Calculated properties

rev-vdW-DF2 run on orthorhombic Sn₃GeO₈ (#71) finished: ΔEf = -1.7 eV/atom
r2SCAN run on orthorhombic Ca₂CdP₂ (#36) finished: ΔEf = -1.1 eV/atom
r2SCAN run on K2CoO2 (P21/c) finished: ΔEf = -1.4 eV/atom
r2SCAN run on hexagonal Mo₁₅Se₁₉ (#176) finished: ΔEf = -0.6 eV/atom
HSE06 run on GaZr7Mo8O32 (C2) finished: ΔEf = -2.5 eV/atom
r2SCANh run on tetragonal YGa₁₁Al₄P₁₆ (#121), no spin finished: ΔEf = -0.6 eV/atom
r2SCAN run on rhombohedral La₂Ir₇ (#166) finished: ΔEf = -0.5 eV/atom
r2SCAN run on orthorhombic TiGa (#62) finished: ΔEf = -0.5 eV/atom
r2SCAN+rVV10 run on alpha-strontium cyanamide finished: ΔEf = -1.0 eV/atom; vs measured: SrCN2 (phase not stated): formation enthalpy = -72.5 kcal/mol (298 K)
r2SCAN run on antiperovskite MgCo3C (Pm-3m) finished: ΔEf = 0.1 eV/atom
r2SCAN+rVV10 run on triclinic Ag₄Cu₈Sb₄SiTe₁₆ (#1), no spin finished: ΔEf = 0.0 eV/atom
r2SCAN run on orthorhombic TmRuSn₂ (#63) finished: ΔEf = -0.5 eV/atom